BiCdO3 in No. 146, temperature: 900, bands: hse06, doping: 19 | r2SCAN's bands fitted to HSE06's (with spin-orbit coupling) | band gap (+) or band overlap (−) of the band structure used, in HSE06 with SOC 1.76 eV
AgMgGaTe3 in No. 8, temperature: 600, bands: hse06, doping: 19 | r2SCAN's bands fitted to HSE06's (with spin-orbit coupling) | band gap (+) or band overlap (−) of the band structure used, in HSE06 with SOC 0.97 eV